Simulation summary

At the r2SCAN+rVV10 level, a single Cu adatom on Pt(111) (remark: the program warned about an electronic state) shows an adatom–Pt bond length (shortest) at the most stable site of 2.47 angstrom, an adatom height at the lowest-energy site, relative to the outermost atom of the clean surface of 1.82 angstrom, a Bader partial charge at the energetically preferred site of 0.39 e, a magnitude of the adatom's Hirshfeld magnetic moment (spin only) at the lowest-energy site of 0.00 Bohr magnetons and an E_hcp − E_fcc of 0.074 eV.